{"formula": "Al₃Ga₂InP₆", "sg": "#157", "xc": "DFT (PBEsol)", "electron effective mass m* [m0]": 0.30}